| Crystal | Space group | System | Method | Remark | Computed VBM–CBM gap [eV] | experiment |
|---|---|---|---|---|---|---|
| Al1 N2 Sc1 | No. 115 | - | LDA | - | 2.05 | - |
| ZnSnP2 | P-4m2 | at 4 GPa | LDA | - | 0.60 | ZnSnP2 (I-42d) at ambient pressure: band gap 1.45 eV (298 K) |
| As1 O3 Y1 | No. 160 | - | DD-PBE0 | - | 6.63 | - |
| Al1 Na1 Se2 | No. 5 | - | r2SCANh | - | 3.81 | - |
| copper molybdate-III | - | (010)-plane biaxial strain: -4.5% | HSE06 | not the ground state | 2.77 | - |
| Cd6 Se1 Te5 | No. 157 | - | MS2 | - | 0.90 | - |
| Ge2 Hf1 O8 Pb1 | No. 65 | - | r2SCAN0 | - | 3.60 | - |
| Al3 As4 Ga1 In2 P2 | No. 8 | at 1 GPa | DD-RSH-CAM | - | 1.56 | - |
| S1 Se3 Zr2 | No. 2 | - | HSE06 | - | 1.04 | - |
| As3 Cs2 K2 Mg4 Sb1 | No. 107 | - | mBEEF | - | 1.56 | - |
| C2 Ge1 Sn1 V2 | No. 156 | - | r2SCAN+SOC | - | 0.00 | - |
| Co1 La1 O6 Po1 | No. 149 | biaxially strained by +4.5% in the (0001) plane, cell otherwise fixed | PBEsol | - | 0.38 | - |